Computed values

| crystal | space group | functional | remark | result |
|---|---|---|---|---|
| YSc$_2$In$_2$N$_5$ | No. 44 | PET-MAD-S 1.6 (machine-learned potential) | without LO-TO splitting | highest-frequency Γ mode without LO–TO splitting 621 cm^-1 |
| GaAlP$_2$ | No. 160 | GFN1-xTB (tight binding) | - | volume 23.0 Å³ per atom |
| IrNi3 | Pmm2 | BLYP | - | volume 12.7 Å³ per atom |
| zinc blende SnGe | - | PW91 | doubtful | electronic DOS in a window of about ±0.2 eV centered on the Fermi energy 0.042 states/eV per atom |